First-principles data

Crystal	Space group	System	Theory	Osmium isomer shift δ_IS (rel. to Ir-189 source) [mm/s]
OsCuTlO5	C2/c	189Os Mössbauer spectroscopy	r2SCAN	-1.26
OsLiO4	P2/c	189Os Mössbauer spectroscopy	r2SCAN	-1.85
LiCm2OsO6	P21/c	189Os Mössbauer spectroscopy	r2SCAN	-0.14
double perovskite OsInSr2O6	-	189Os Mössbauer spectroscopy	r2SCAN	0.01
Os3Na5O12	P31m	189Os Mössbauer spectroscopy	r2SCAN	-1.62
Os2NiKO8	C2/m	189Os Mössbauer spectroscopy	r2SCAN	-1.67
OsCs2Cl6	Fm-3m	189Os Mössbauer spectroscopy	r2SCAN+rVV10	0.97
OsBiSr2O6	C2/m	189Os Mössbauer spectroscopy	r2SCAN	-0.01
OsEr4Br4	C2/c	189Os Mössbauer spectroscopy	r2SCAN+rVV10	-1.44
filled skutterudite Os4PrP12	-	189Os Mössbauer spectroscopy	r2SCAN	0.02
Os2Rb3Br9	P63/mmc	189Os Mössbauer spectroscopy	r2SCAN+rVV10	1.70
Os2Ac3O10	C2/m	189Os Mössbauer spectroscopy	r2SCAN	-0.73